Calculated properties

formula  symmetry  system  theory  remark  E_vac − E_F [eV]
IrV11  Immm  (001) surface, 6.2 Å slab  r2SCAN meta-GGA  -  4.8
Au2CuTa  P4mm  (110) surface, 10.1 Å slab  HSE06 hybrid DFT  -  4.5
GaNiTa  P-6m2  (11-20) surface, 6.2 Å slab  r2SCAN meta-GGA  -  4.8
Ti2RuAl3  P63/mmc  (10-10) surface, 8.8 Å film  vdW-DF3-opt2  -  4.2
TaMoS3Te  P2/m  sheet, 1 layer  DFT-LDA  doubtful  5.1
NbNi8  -  (100) film, t_film ≈ 11 Å, surface ∥ parent {110}_cubic, outermost Ni → Pd  HSEsol  doubtful  4.6
In3Pd2Sr2  C2/m  (001) surface, 20.9 Å slab  HSE06 hybrid DFT  -  3.6
CGe2Mo2Y2  -  (100) film, roughly 9 angstroms thick, using the ordered phase's crystallographic axes, outermost molybdenum atoms replaced by tungsten  HSE06 hybrid DFT  -  3.5
CuRh4  I4/m  (110) surface, 8.4 Å slab  r2SCAN meta-GGA  -  4.7
AlIn4P2Sb3  Imm2  (010) surface, 6.6 Å slab  WC  doubtful  4.5
Y5ZrN6  C2/m  (010) surface, 10.2 Å film  r²SCAN+SOC  -  2.8
CrFeNbTa  P4mm  (110) surface, 8.6 Å slab  HSE06 hybrid DFT  doubtful  4.6